[HSE06] HZO (space group Pc), Ta_Hf-Sr_Hf pair, polar orthorhombic phase, Hf and Zr in alternate (001) planes, charge 0, spin 1/2, about C1 symmetry, nucleus: Zr with 7 O at 2.03 to 2.29 Å, 4.01 Å from the atom with the most spin (remark: this charge is never the stable one; the isotropic part lacks core polarization): axial ⁹¹Zr hyperfine coupling b (A∥ = a + 2b) = -5.12 MHz
[PBEsol on HSE06 geometries] m-zirconium dioxide, N_O-Ca_Zr pair, charge +2, spin 1/2, on the O site with 3 Zr at a mean 2.09 Å, about C1 symmetry, nucleus: Zr with 7 O at 2.03 to 2.27 Å and 1 N at 2.58 Å, 2.58 Å from the atom with the most spin (remark: the isotropic part lacks core polarization): axial ⁹¹Zr hyperfine coupling b (A∥ = a + 2b) = -1.45 MHz
[HSE06] zircon-type ZrSiO₄, P_Si-Al_Si pair, charge +1, spin 1/2, about Cs symmetry, nucleus: Zr with 8 O at 2.07 to 2.30 Å, 2.23 Å from the atom with the most spin (remark: the isotropic part lacks core polarization): axial ⁹¹Zr hyperfine coupling b (A∥ = a + 2b) = 0.60 MHz